Relaxed structures from a DFT study of interstitial H near the interface of SiO2 on relaxed Si0.75Ge0.25(001)

They can include metastable forms and reference structures, such as a clean host or a free molecule. Learned potentials proposed many of the starting structures, and made any amorphous part.

A periodic cell (Ge48H9O144Si224, net moment 1 μB), relaxed in HSE06:
425
Lattice="10.9898 10.9898 0 -10.9898 10.9898 0 0.0872 0.6446 30.3031" pbc="T T T"
H -8.266 8.338 0.054
H 2.722 8.342 0.056
O -0.373 5.272 0.152
O -0.375 16.258 0.155
O -0.077 0.361 0.332
O -0.078 11.361 0.334
O -5.694 9.115 0.439
O 5.291 9.113 0.438
O -7.47 10.938 0.409
O 3.513 10.934 0.414
Ge 6.599 12.191 0.546
Ge 1.713 7.319 0.563
Ge -4.384 12.195 0.555
Ge 1.715 18.303 0.562
Si 4.684 4.71 0.729
Si 4.686 15.7 0.728
Si 0.955 1.528 0.834
Si -4.421 6.262 0.754
Si -1.127 10.197 0.812
Si 9.861 10.187 0.803
Si 0.955 12.524 0.847
Si -4.422 17.249 0.752
Si -1.489 4.371 0.909
Si -1.489 15.359 0.916
Si -5.223 8.231 1.742
Si 5.765 8.229 1.741
Si -8.256 11.388 1.809
Si 2.731 11.387 1.815
Si 2.863 5.697 1.904
Si 0.101 8.498 1.946
Si 5.586 13.893 1.947
Si 2.865 16.686 1.905
Si 0.101 19.483 1.942
Si -5.403 13.895 1.951
Si -2.79 11.204 2.07
Si 8.197 11.199 2.059
Si -0.162 2.969 2.19
Si -0.164 13.962 2.202
Si -2.783 5.66 2.28
Si -2.785 16.651 2.282
Si -6.793 7.112 3.239
Si 4.196 7.111 3.238
Si -9.455 9.826 3.241
Si 1.535 9.826 3.247
Si 1.44 4.331 3.277
Si -1.313 7.153 3.336
Si -4.046 9.666 3.283
Si 6.944 9.665 3.28
Si -6.855 12.605 3.274
Si 4.136 12.606 3.275
Si 1.442 15.323 3.282
Si -1.313 18.143 3.337
Si -1.471 1.561 3.482
Si -4.067 4.153 3.473
Si -1.471 12.554 3.493
Si -4.068 15.144 3.476
Ge -5.49 11.11 4.604
Ge 5.501 11.109 4.603
Ge 0.063 0.147 4.664
Si 2.794 2.971 4.671
Ge -5.491 5.656 4.678
Ge 0.048 5.698 4.675
Ge 5.497 5.657 4.68
Si -8.139 8.462 4.652
Si -2.659 8.453 4.74
Si 2.851 8.461 4.653
Si 8.33 8.454 4.738
Ge 0.063 11.137 4.67
Si 2.795 13.961 4.674
Ge 0.048 16.689 4.677
Si -2.72 2.909 4.89
Si -2.722 13.902 4.897
Ge 1.432 1.582 6.075
Si -1.312 4.319 6.125
Si 4.126 4.304 6.098
Ge -4.051 7.042 6.086
Ge 1.455 7.098 6.071
Si -6.833 9.791 6.077
Si -1.309 9.793 6.116
Si 4.158 9.791 6.077
Si 9.682 9.794 6.113
Ge -4.127 12.477 6.14
Ge 6.865 12.477 6.138
Ge 1.434 12.573 6.078
Si -1.312 15.311 6.128
Si 4.127 15.294 6.098
Ge -4.051 18.033 6.085
Ge 1.455 18.089 6.071
Si -5.458 8.443 7.441
Si 5.533 8.443 7.442
Si 0.048 2.949 7.47
Si -2.682 5.666 7.485
Si 2.793 5.679 7.465
Si 0.046 8.439 7.481
Si -2.676 11.141 7.486
Si 8.315 11.141 7.485
Si -8.179 11.162 7.453
Si 2.812 11.161 7.455
Si -5.497 13.922 7.469
Si 0.048 13.939 7.471
Si 5.495 13.921 7.468
Si -2.683 16.657 7.486
Si 2.793 16.669 7.464
Si 0.046 19.43 7.48
Si -1.33 1.573 8.809
Si 1.435 4.294 8.81
Si -6.833 7.075 8.791
Si -1.343 7.069 8.823
Si 4.157 7.075 8.792
Si -9.542 9.79 8.818
Si -4.061 9.774 8.804
Si 1.448 9.789 8.819
Si 6.929 9.774 8.804
Si -6.854 12.56 8.822
Si -1.331 12.563 8.81
Si 4.137 12.56 8.822
Si -4.061 15.259 8.805
Si 1.435 15.284 8.811
Si 6.93 15.258 8.804
Si -1.344 18.06 8.823
Si -2.676 2.932 10.18
Ge 0.02 5.645 10.181
Si -8.173 8.429 10.187
Si -2.712 8.437 10.177
Si 2.817 8.429 10.188
Ge -5.445 11.17 10.182
Ge 0.052 11.171 10.195
Ge 5.546 11.17 10.182
Si -8.188 13.942 10.184
Si -2.676 13.922 10.181
Si 2.802 13.942 10.183
Ge 0.02 16.636 10.181
Ge -5.469 16.654 10.16
Ge 5.521 16.654 10.159
Si -2.712 19.427 10.177
Ge 0.052 22.161 10.194
Si -1.359 9.782 11.543
Si -1.358 20.772 11.543
Si -1.345 4.27 11.59
Ge 1.438 7.027 11.579
Ge -4.081 7.063 11.582
Si -6.816 9.786 11.567
Si 4.175 9.786 11.568
Ge -9.539 12.592 11.616
Ge -4.039 12.575 11.61
Ge 1.451 12.593 11.617
Ge 6.951 12.575 11.61
Si -6.84 15.287 11.567
Si -1.346 15.261 11.591
Si 4.15 15.287 11.566
Ge 1.438 18.018 11.579
Ge -4.081 18.053 11.584
Si -2.707 5.649 12.93
Si -0.018 8.399 12.88
Si -8.125 11.174 12.938
Si 2.865 11.175 12.939
Si -5.44 14.002 12.949
Si 5.549 14.001 12.948
Si -2.707 16.64 12.932
Si -0.017 19.39 12.881
Si 0.041 2.971 13.002
Si 2.791 5.607 12.978
Si -5.491 8.425 12.97
Si 5.499 8.426 12.971
Si -2.654 11.148 12.96
Si 8.336 11.149 12.96
Si 0.041 13.962 13.003
Si 2.789 16.597 12.977
Si 1.383 9.78 14.125
Si 1.384 20.771 14.126
Si -1.335 6.983 14.267
Si 4.075 7.055 14.3
Si -4.014 9.734 14.272
Si 6.975 9.736 14.273
Si -6.732 12.586 14.282
Si -1.332 12.581 14.318
Si 4.258 12.587 14.284
Si 9.659 12.58 14.317
Si -4.111 15.392 14.348
Si 6.879 15.391 14.344
Si -1.334 17.974 14.269
Si 4.074 18.045 14.298
Si 1.444 4.271 14.417
Si 1.444 15.262 14.418
Si -2.651 8.368 15.636
Si 2.636 8.423 15.559
Ge 0.087 11.138 15.611
Ge -5.304 11.17 15.638
Ge 5.685 11.171 15.639
Si -2.702 14.003 15.622
Si 8.286 14.001 15.617
Si -2.65 19.361 15.636
Si 2.637 19.414 15.559
Ge 0.089 22.13 15.613
Si -8.155 13.818 15.724
Si 2.835 13.82 15.727
Ge 0.055 5.721 15.793
Ge 5.468 5.818 15.777
Ge 0.056 16.713 15.795
Ge 5.467 16.806 15.771
Ge -7.235 10.152 16.688
Ge 3.753 10.152 16.687
Si -0.872 9.344 16.825
Si -8.966 11.819 16.82
Si 2.021 11.818 16.817
Si -0.871 20.336 16.826
Si 0.863 7.697 16.955
Si -3.881 12.57 16.996
Si 7.11 12.571 16.996
Si 0.865 18.69 16.957
Si -4.098 7.24 17.126
Si 6.896 7.245 17.13
Si -6.79 15.227 17.057
Si 4.204 15.23 17.059
Ge -1.236 4.125 17.159
Ge -1.233 15.118 17.163
H -0.226 3.062 17.608
H -0.223 14.055 17.612
O -2.649 11.97 17.927
O 8.344 11.972 17.926
O -3.458 6.097 18.082
H -7.044 9.751 18.141
H 3.943 9.751 18.14
O -3.444 17.099 18.086
O 3.264 5.064 18.166
O -4.665 8.376 18.179
O 6.329 8.382 18.181
Si -5.533 13.618 18.245
Si 5.459 13.617 18.247
O 3.28 16.065 18.172
O -1.266 9.78 18.371
O -1.264 20.772 18.373
O -9.149 11.681 18.483
O 1.839 11.68 18.48
O 1.083 7.586 18.606
O 4.332 12.488 18.64
O 1.088 18.584 18.608
O -6.658 12.491 18.65
Si -2.267 5.392 18.909
Si -2.257 16.389 18.914
Si -2.157 10.935 19.063
Si 8.837 10.94 19.064
O 0.86 5.102 19.293
O 0.872 16.099 19.291
O 2.242 2.962 19.39
Si 2.356 4.537 19.399
O -1.252 6.556 19.429
Si -8.091 12.499 19.397
Si 2.899 12.504 19.387
O 2.245 13.958 19.365
Si 2.367 15.531 19.399
O -1.24 17.549 19.442
Si 0.347 6.593 19.649
Si -4.525 9.046 19.646
Si 6.466 9.054 19.648
O -3.509 10.291 19.67
O 7.485 10.298 19.673
O -4.932 14.135 19.656
O 6.047 14.13 19.665
Si 0.359 17.588 19.655
O -2.935 4.705 20.222
O -5.979 9.572 20.161
O 5.012 9.579 20.16
O -1.28 11.679 20.216
O 9.718 11.691 20.211
O -2.931 15.702 20.225
Si -4.388 15.2 20.717
Si 6.606 15.183 20.731
O 2.962 4.941 20.828
O -3.994 7.984 20.761
O 6.992 7.991 20.764
O 2.968 15.918 20.835
O -5.459 16.405 20.814
O 3.792 7.394 20.902
O -7.837 12.049 20.915
O 3.152 12.068 20.908
O 5.533 16.382 20.859
O 3.805 18.372 20.9
O 0.722 6.901 21.182
O 0.749 17.89 21.186
Si 4.112 5.894 21.398
Si -6.781 8.865 21.386
Si 4.203 8.876 21.382
Si 4.109 16.875 21.416
Si -0.709 11.312 21.69
Si 10.282 11.319 21.687
O -8.098 9.663 21.84
O 2.89 9.684 21.829
O -0.999 9.742 21.896
O -10.11 11.484 21.932
O 0.876 11.503 21.922
O -1.021 20.743 21.882
Si -8.53 11.208 22.098
Si 2.456 11.228 22.09
O -4.258 14.447 22.127
O 6.764 14.417 22.131
Si -4.24 8.037 22.366
Si 6.739 8.043 22.367
O -5.704 8.707 22.607
O 5.275 8.711 22.607
Si 0.433 6.627 22.742
Si 0.433 17.633 22.745
O -1.503 12.149 22.813
O 9.498 12.168 22.808
O 4.059 5.812 23.004
O -4.139 6.547 22.951
O 4.024 16.824 23.023
O -4.143 17.542 22.951
O -0.093 5.147 23.131
O -3.135 8.917 23.123
O 7.839 8.93 23.125
O -0.066 16.146 23.147
O -0.868 18.492 23.11
O -0.833 7.512 23.162
Si -1.529 8.941 23.18
Si -1.545 19.928 23.159
O 1.769 6.927 23.605
O -7.989 11.602 23.566
O 2.993 11.635 23.554
Si -4.645 14.088 23.645
O 1.746 17.979 23.632
Si 6.366 14.072 23.652
O -5.999 13.238 23.756
O 5.019 13.211 23.757
Si 3.113 6.277 24.232
Si -1.932 12.837 24.207
Si 9.085 12.836 24.217
O -3.499 13.139 24.229
O 7.518 13.143 24.26
Si 3.089 17.313 24.251
O -1.076 3.192 24.412
Si -3.953 5.874 24.408
O -1.101 14.185 24.381
Si -0.959 15.77 24.45
Si -3.945 16.872 24.409
Si -0.962 4.781 24.452
H 2.035 9.298 24.53
O -4.761 15.475 24.477
O 6.219 15.467 24.465
O -2.397 5.508 24.558
O -1.118 9.575 24.57
Si -7.045 12.376 24.628
Si 3.94 12.391 24.625
O -2.386 16.515 24.552
O -1.105 20.536 24.551
O 2.79 4.99 25.13
O 3.897 7.352 25.147
O 2.768 16.032 25.16
O 3.886 18.389 25.155
O 3.037 13.452 25.431
O -4.514 6.933 25.506
O -1.662 11.922 25.499
O 9.379 11.9 25.489
O -7.958 13.409 25.458
O -4.5 17.931 25.51
O -6.322 11.415 25.726
O 4.63 11.418 25.734
O -0.17 5.202 25.79
Si -0.961 10.522 25.825
O -0.173 16.162 25.798
Si -0.927 21.48 25.805
O 0.622 10.727 26.047
O 0.665 21.645 26.014
Si 3.156 3.843 26.189
Si -5.872 7.518 26.206
Si 5.119 7.504 26.203
Si 3.154 14.863 26.188
O 5.192 9.048 26.68
O -5.774 9.057 26.692
O -6.393 15.043 26.885
O 4.6 15.064 26.875
Si -6.496 10.468 27.043
Si 4.465 10.455 27.041
O -1.615 9.845 27.141
O -1.59 20.82 27.125
O 2.882 10.243 27.29
O -8.08 10.273 27.295
O 2.147 3.878 27.421
Si -0.427 5.133 27.373
Si -9.562 10.857 27.42
Si 1.417 10.867 27.442
O 2.159 14.874 27.432
Si -0.426 16.102 27.381
O 4.869 6.592 27.513
O 4.861 17.596 27.515
O -1.92 5.65 27.733
O -1.919 16.618 27.739
O -9.655 12.411 27.785
O 1.394 12.415 27.833
O -0.287 3.61 27.952
O 0.656 6.141 28.048
O -0.274 14.582 27.964
Si -5.856 16.062 28.015
Si 5.134 16.077 28.012
O 6.699 15.706 28.143
O 0.656 17.116 28.051
O -4.292 15.691 28.152
Si 1.162 2.938 28.258
Si 1.185 13.935 28.281
O -5.926 11.083 28.45
O 5.036 11.069 28.447
O 0.606 10.014 28.547
O 0.625 20.993 28.533
Si -0.951 9.536 28.579
Si -0.933 20.518 28.567
Si -3.047 5.435 28.864
Si -3.048 16.412 28.87
O -0.911 7.986 28.97
O -0.902 18.969 28.965
Si 0.298 6.978 29.391
Si 0.302 17.958 29.391
O -3.618 6.811 29.544
O -6.561 15.919 29.465
O 4.433 15.924 29.462
O -3.616 17.792 29.543
H -3.58 13.378 29.629
H 7.401 13.38 29.622
O -1.756 10.323 29.73
O 9.246 10.318 29.713
O 1.534 3.006 29.82
O 1.542 14.019 29.845
O -2.431 4.484 30.039
O -2.431 15.466 30.049
Si -5.918 11.212 30.091
Si 5.06 11.207 30.088

A periodic cell (Ge48H9O144Si224, charge -1), relaxed in HSE06:
425
Lattice="10.9898 10.9898 0 -10.9898 10.9898 0 0.0872 0.6446 30.3031" pbc="T T T"
H -8.274 8.359 0.061
H 2.729 8.355 0.064
O -0.391 5.319 0.165
O -0.42 16.333 0.16
O -0.082 0.363 0.339
O -0.079 11.351 0.336
O -5.682 9.121 0.432
O 5.304 9.123 0.444
O -7.465 10.934 0.424
O 3.529 10.942 0.411
Ge 1.716 7.327 0.554
Ge -4.384 12.203 0.554
Ge 6.609 12.201 0.554
Ge 1.705 18.32 0.553
Si 4.688 4.727 0.717
Si -4.411 6.265 0.746
Si 4.69 15.712 0.713
Si 0.964 1.526 0.815
Si -1.128 10.184 0.798
Si 9.86 10.191 0.823
Si 0.959 12.518 0.815
Si -4.413 17.258 0.754
Si -1.484 4.385 0.911
Si -1.492 15.379 0.911
Si -5.214 8.235 1.735
Si 5.775 8.238 1.743
Si -8.258 11.391 1.815
Si 2.736 11.393 1.803
Si 2.868 5.709 1.899
Si 0.102 8.496 1.942
Si -5.408 13.904 1.943
Si 5.586 13.904 1.942
Si 2.866 16.698 1.891
Si 0.101 19.487 1.954
Si -2.787 11.203 2.058
Si 8.2 11.211 2.072
Si -0.145 2.979 2.171
Si -0.149 13.971 2.17
Si -2.786 5.662 2.285
Si -2.791 16.65 2.294
Si -6.791 7.118 3.23
Si 4.2 7.118 3.238
Si -9.455 9.83 3.249
Si 1.536 9.831 3.238
Si 1.447 4.338 3.273
Si -1.312 7.155 3.335
Si -4.043 9.671 3.28
Si 6.947 9.672 3.286
Si -6.855 12.613 3.273
Si 4.135 12.612 3.267
Si 1.446 15.328 3.269
Si -1.315 18.144 3.342
Si -1.457 1.577 3.477
Si -4.072 4.158 3.474
Si -1.462 12.564 3.47
Si -4.077 15.146 3.48
Si 2.851 8.467 4.649
Ge -5.489 11.113 4.602
Ge 5.499 11.115 4.601
Ge 0.063 0.155 4.668
Si 2.794 2.976 4.674
Ge -5.495 5.661 4.677
Ge 0.049 5.699 4.673
Ge 5.493 5.66 4.685
Si -8.136 8.464 4.651
Si -2.658 8.457 4.738
Si 8.33 8.457 4.744
Ge 0.063 11.144 4.66
Si 2.795 13.966 4.667
Ge 0.05 16.688 4.674
Si -2.717 2.916 4.886
Si -2.719 13.9 4.886
Ge 1.433 1.588 6.08
Si -1.313 4.324 6.125
Si 4.124 4.307 6.104
Ge -4.051 7.045 6.084
Ge 1.455 7.101 6.068
Si -6.831 9.794 6.077
Si -1.307 9.799 6.111
Si 4.157 9.796 6.075
Si 9.681 9.799 6.115
Ge -4.123 12.478 6.138
Ge 6.867 12.481 6.132
Ge 1.433 12.576 6.073
Si -1.313 15.31 6.124
Si 4.126 15.296 6.096
Ge -4.052 18.035 6.089
Ge 1.456 18.089 6.069
Si -5.458 8.444 7.442
Si 5.529 8.447 7.442
Si 0.044 2.952 7.473
Si -2.684 5.668 7.486
Si 2.788 5.682 7.468
Si 0.045 8.441 7.479
Si -2.676 11.14 7.486
Si 8.31 11.144 7.485
Si -8.18 11.163 7.456
Si 2.81 11.164 7.453
Si -5.496 13.921 7.471
Si 0.047 13.939 7.469
Si 5.496 13.922 7.465
Si -2.682 16.657 7.485
Si 2.792 16.669 7.463
Si 0.046 19.43 7.479
Si -1.337 1.576 8.811
Si 1.428 4.297 8.816
Si -6.833 7.073 8.791
Si -1.345 7.07 8.824
Si 4.152 7.079 8.792
Si -9.543 9.789 8.82
Si -4.062 9.773 8.806
Si 1.448 9.79 8.818
Si 6.925 9.778 8.804
Si -6.855 12.559 8.828
Si -1.331 12.562 8.809
Si 4.138 12.561 8.821
Si -4.061 15.26 8.805
Si 1.434 15.284 8.809
Si 6.929 15.258 8.805
Si -1.343 18.061 8.823
Si -2.681 2.931 10.188
Ge 0.012 5.646 10.192
Si -8.173 8.425 10.187
Si -2.716 8.433 10.181
Si 2.814 8.43 10.192
Ge -5.446 11.165 10.187
Ge 0.05 11.17 10.194
Ge 5.541 11.169 10.186
Si -8.196 13.942 10.187
Si -2.676 13.921 10.181
Si 2.801 13.941 10.182
Ge 0.02 16.634 10.182
Ge 5.517 16.648 10.161
Ge -5.473 16.656 10.157
Si -2.715 19.43 10.175
Ge 0.044 22.16 10.193
Si -1.361 9.781 11.543
Si -1.364 20.772 11.546
Si -1.355 4.269 11.604
Ge 1.432 7.031 11.587
Ge -4.085 7.055 11.586
Si -6.819 9.777 11.572
Si 4.17 9.786 11.575
Ge -9.555 12.593 11.617
Ge -4.039 12.574 11.61
Ge 1.451 12.591 11.615
Ge 6.945 12.571 11.618
Si -6.846 15.292 11.564
Si -1.343 15.256 11.593
Si 4.15 15.28 11.572
Ge 1.443 18.011 11.58
Ge -4.084 18.057 11.58
Si -2.723 5.643 12.948
Si -0.024 8.403 12.889
Si -8.138 11.172 12.929
Si 2.859 11.175 12.945
Si -5.446 14.004 12.94
Si -2.708 16.642 12.922
Si -0.016 19.385 12.873
Si 0.029 2.967 13.019
Si 2.785 5.609 12.982
Si -5.496 8.41 12.976
Si 5.497 8.423 12.976
Si -2.653 11.148 12.96
Si 8.329 11.145 12.971
Si 0.043 13.955 13.007
Si 5.54 13.989 12.962
Si 2.79 16.587 12.984
Si 1.373 9.791 14.135
Si 1.38 20.764 14.123
Si -1.348 6.987 14.271
Si 4.069 7.057 14.307
Si -4.02 9.731 14.262
Si 6.973 9.727 14.285
Si -6.754 12.593 14.262
Si -1.327 12.572 14.324
Si 4.249 12.575 14.301
Si 9.639 12.578 14.34
Si -4.115 15.398 14.332
Si -1.325 17.966 14.258
Si 4.078 18.022 14.318
Si 1.439 4.272 14.425
Si 1.453 15.243 14.427
Si 6.863 15.376 14.367
Si -2.665 8.373 15.638
Si 2.63 8.435 15.558
Ge 0.094 11.145 15.642
Ge -5.335 11.17 15.597
Si -2.709 14.008 15.598
Si -2.632 19.347 15.63
Si 2.632 19.401 15.554
Ge 0.085 22.12 15.611
Ge 5.673 11.154 15.656
Si -8.151 13.823 15.733
Si 8.258 13.989 15.658
Ge 0.042 5.723 15.793
Ge 5.469 5.812 15.774
Si 2.832 13.801 15.757
Ge 0.055 16.694 15.787
Ge 5.44 16.759 15.815
Ge -7.249 10.152 16.669
Ge 3.739 10.15 16.718
Si -0.892 9.353 16.844
Si -8.972 11.82 16.814
Si -0.855 20.319 16.831
Si 0.851 7.705 16.941
Si 2.019 11.824 16.888
Si -3.915 12.566 16.933
Si 7.078 12.548 17.04
Si 0.87 18.658 16.955
Si -4.117 7.226 17.111
Si -6.772 15.223 17.078
Si 4.189 15.167 17.138
Si -4.071 18.212 17.114
Ge -1.244 4.133 17.173
Ge -1.234 15.098 17.155
H -0.228 3.07 17.611
H -0.221 14.03 17.584
O -2.678 11.906 17.795
O 8.348 11.942 17.917
O -3.419 6.143 18.091
O -4.754 8.353 18.127
O 6.372 8.382 18.138
H -7.051 9.764 18.122
O -3.441 17.067 18.075
O 3.286 5.061 18.182
H 3.953 9.716 18.157
Si 5.419 13.54 18.346
Si -5.515 13.599 18.254
O 3.244 15.954 18.26
O -1.295 9.781 18.389
O -1.228 20.767 18.375
O -9.147 11.672 18.475
O 1.809 11.68 18.521
O 1.099 7.59 18.578
O -6.659 12.486 18.639
O 1.109 18.521 18.596
O 4.28 12.456 18.768
Si -2.248 5.419 18.927
Si -2.25 16.367 18.909
Si -2.234 10.945 19.016
Si 8.856 10.926 19.065
O 0.885 5.111 19.295
O 2.238 2.956 19.37
Si 2.374 4.531 19.414
Si -8.09 12.495 19.389
O 0.861 16.049 19.379
O -1.232 17.532 19.418
O -1.217 6.562 19.461
Si 2.345 15.442 19.517
Si 0.388 6.609 19.649
Si -4.601 9.039 19.586
Si 6.491 9.026 19.623
O -3.607 10.297 19.569
Si 2.848 12.388 19.579
O 2.234 13.878 19.577
O 7.521 10.264 19.676
O -4.865 14.051 19.666
O 6.091 14.084 19.716
Si 0.365 17.559 19.667
O -6.049 9.557 20.121
O 5.044 9.55 20.108
O -2.929 4.722 20.223
O 9.732 11.697 20.203
O -1.475 11.793 20.155
O -2.905 15.67 20.219
O 7.023 7.936 20.709
O -4.047 7.981 20.691
Si -4.336 15.119 20.739
O 2.986 4.898 20.848
O 3.91 7.329 20.794
Si 6.627 15.176 20.755
O 5.531 16.359 20.849
O -7.827 12.048 20.905
O 2.95 15.926 20.923
O -5.437 16.283 20.863
O 3.801 18.359 20.939
O 3.116 11.803 21.013
O 0.826 6.942 21.154
O 0.716 17.956 21.186
Si 4.201 8.846 21.318
Si 4.146 5.863 21.393
Si -6.799 8.865 21.387
Si 4.128 16.864 21.45
Si -0.735 11.491 21.583
O 0.813 11.841 21.58
Si 10.292 11.344 21.687
O 2.857 9.525 21.76
O -0.971 9.905 21.823
O -8.109 9.67 21.855
O -10.1 11.512 21.929
O -1.009 20.77 21.896
Si -8.524 11.221 22.098
O -4.147 14.371 22.147
O 6.829 14.464 22.176
Si 6.744 8.005 22.309
Si -4.227 8.082 22.304
Si 2.195 11.012 22.259
O 5.292 8.675 22.542
O -5.69 8.749 22.58
Si 0.496 6.763 22.718
O -1.552 12.24 22.773
O 9.517 12.204 22.803
Si 0.478 17.696 22.758
O -4.109 6.609 22.93
O -4.135 17.511 22.914
O 4.046 5.863 23.002
O -0.796 7.641 23.032
O -3.11 9.002 22.971
O -0.014 5.283 23.137
O 7.85 8.879 23.068
Si -1.502 9.066 23.072
O -0.055 16.22 23.136
O 4.115 16.823 23.06
H 1.274 10.291 23.2
O -0.748 18.603 23.243
Si -1.55 19.973 23.177
O 3.12 11.629 23.525
O 1.798 7.073 23.625
O -7.978 11.631 23.56
O 1.831 17.994 23.596
O -5.925 13.197 23.741
Si -4.577 14.066 23.67
Si 6.425 14.123 23.701
O 5.054 13.334 23.828
Si 3.125 6.378 24.228
Si -1.867 12.884 24.207
Si 9.13 12.915 24.199
O -1.106 3.321 24.271
O 7.551 13.144 24.296
O -3.441 13.171 24.349
Si 3.146 17.318 24.257
Si -0.915 4.893 24.42
Si -3.88 5.968 24.397
O -1.054 14.244 24.365
Si -0.937 15.826 24.437
Si -3.938 16.878 24.384
O -1.22 9.604 24.536
O -4.748 15.476 24.454
O 6.362 15.531 24.507
O -2.376 16.547 24.543
O -2.306 5.696 24.55
Si -7.026 12.41 24.611
Si 3.97 12.408 24.596
O -1.276 20.684 24.564
O 2.782 5.099 25.144
O 3.929 7.431 25.148
O 2.785 16.049 25.165
O 3.921 18.405 25.168
O 3.042 13.449 25.427
O -7.921 13.503 25.38
O -4.463 7.018 25.493
O -1.485 11.981 25.481
O 9.554 12.075 25.507
O -4.484 17.944 25.484
O -6.359 11.455 25.749
O -0.134 5.191 25.797
Si -0.901 10.522 25.775
Si 10.066 10.588 25.81
O 4.697 11.485 25.751
O -0.16 16.226 25.791
O 0.695 10.582 25.996
O 0.683 21.57 25.998
Si 3.165 3.917 26.153
Si -5.829 7.553 26.204
Si 5.159 7.557 26.191
Si 3.166 14.856 26.171
O -5.75 9.092 26.697
O 5.26 9.096 26.677
O -6.388 15.112 26.861
O 4.61 15.083 26.865
Si -6.496 10.486 27.05
Si 4.522 10.504 27.026
O -1.578 9.896 27.114
O 9.384 9.974 27.145
O -8.073 10.243 27.315
O 2.943 10.277 27.301
O 2.162 3.882 27.394
Si -0.408 5.119 27.373
Si -9.551 10.841 27.4
Si 1.452 10.843 27.39
O 2.167 14.87 27.417
Si -0.416 16.121 27.369
O 4.908 6.65 27.511
O 4.922 17.618 27.51
O -1.902 5.636 27.733
O -9.629 12.411 27.703
O 1.335 12.405 27.73
O -1.908 16.636 27.74
O -0.269 3.594 27.948
O -0.276 14.594 27.93
Si -5.845 16.115 28
Si 5.152 16.089 27.997
O 0.674 6.117 28.067
O 0.667 17.115 28.068
Si 1.187 2.925 28.219
Si 1.175 13.915 28.222
O -4.288 15.716 28.154
O 6.712 15.699 28.153
Si -0.916 9.558 28.541
O 0.645 10.023 28.533
O -5.933 11.108 28.456
O 5.085 11.096 28.454
O 0.62 21.042 28.548
Si -0.94 20.572 28.56
Si -3.031 5.43 28.862
O -0.887 8 28.916
Si -3.037 16.427 28.867
O -0.896 19.006 28.887
O 4.431 4.973 29.449
Si 0.301 6.99 29.379
O 4.44 15.947 29.447
Si 0.285 17.994 29.372
O -3.595 6.809 29.544
H -3.584 13.389 29.627
H 7.42 13.387 29.635
O -3.596 17.806 29.552
O -1.735 10.315 29.709
O 9.237 10.312 29.744
O 1.562 2.961 29.784
O 1.539 13.971 29.791
O -2.415 4.483 30.041
O -2.426 15.474 30.044
Si -5.916 11.221 30.095
Si 5.08 11.218 30.087
